{"formula": "Sn3SiSe5O3", "sg": "C2", "xc": "r2SCAN", "mean distance from O to its nearest neighbour [Å]": 1.861, "mean distance from Se to its nearest neighbour [Å]": 2.446}
{"formula": "monoclinic TiRh2Co", "sg": "C2/m, No. 12", "xc": "LDA", "magnetic moment [μB/atom]": 0.00}
{"formula": "Rb2CaBr4", "sg": "C2/m", "xc": "HISS", "theoretical band gap [eV]": 5.85}
{"formula": "tetragonal LaPd4Sn2 (100)", "sg": "P42/mnm, No. 136", "case": "t_film = 8.0 Å", "xc": "PBEsol", "work function [eV]": 3.90}
{"formula": "Ba2SrCa", "sg": "F-43m", "case": "(110) surface, 16.6 Å film", "xc": "HSE06", "theoretical band gap [eV]": 0.00}
{"formula": "tetragonal Co3IrPt4Si4", "sg": "I-42m, No. 121", "xc": "SevenNet-l3i5 (machine-learned potential)", "shear modulus (Hill average) [GPa]": 43.19, "Young's modulus (Hill average) [GPa]": 121.6, "highest zone-centre vibration of the computed cell [cm⁻¹]": 433.8, "energy of mixing from CoPtSi and IrPtSi in the P4/nmm structure [meV/atom]": -4.415, "Poisson's ratio (Hill average)": 0.408, "longitudinal speed of sound in a polycrystal [km/s]": 4.608}
{"formula": "monoclinic ordered AlP0.4As0.6 (100)", "sg": "C2, No. 5", "case": "t_film = 13.3 Å", "xc": "vdW-DF-cx", "electron affinity [eV]": 4.62}
{"formula": "rhombohedral Sc4PtAu2Zn", "sg": "R-3m, No. 166", "case": "Ga-on-Pt substitution, 1 out of 4", "xc": "OFR2", "density of states within about 0.4 eV of the Fermi level [states/eV per atom]": 0.704}